First-principles data

We ran r2SCAN on an O atom (bonded to 2 In and 1 Ga; 3.32 Å from the defect) at an O vacancy with one H 3.6 Å away (charge -1; as H on metal; the missing O was bonded to 3 In and 1 Ga; the metals nearest to the vacant site are Ga at 1.3 Å, In at 1.7 Å, In at 2.6 Å, In at 2.6 Å and In at 3.7 Å) in In-Ga-O in the amorphous phase (In:Ga at. ratio 3:1) (remark: such values missed their lab check; a learned potential made the glass; metals trap two of the electrons, and in HSE06 such forms are almost never as stable as charge +1) and found that its ¹⁷O quadrupolar coupling constant C_Q is 4.57 MHz and its quadrupolar asymmetry parameter η_Q is 0.62.
We ran LAK on r2SCAN geometries on an O atom (bonded to 2 In and 2 Zn at 1.96 to 2.30 Å) in In-Zn-O in the amorphous phase (In:Zn at. ratio 1:3) (quenched, defect-free, sample ID 5) (remark: such values missed their lab check; a learned potential made the glass) and found that its ¹⁷O quadrupolar coupling constant C_Q is -1.82 MHz.